When interstitial O near the monoclinic HfO₂(001)/amorphous SiO₂ interface (5.2 Å into amorphous SiO₂ from interface 2, bonded to 1 O + 2 Si at charge +1 and to 2 Si at charge -2) is calculated with HSE06 (remark: one site in one model; a metastable level; this method missed its lab check), the transition level above valence band of monoclinic HfO2 (0/-1) is 2.96 eV, the transition level below conduction band of monoclinic HfO2 (0/-1) is 2.72 eV, the transition level above valence band of amorphous SiO2 (0/-1) is 3.57 eV and the transition level below conduction band of amorphous SiO2 (0/-1) is 3.91 eV.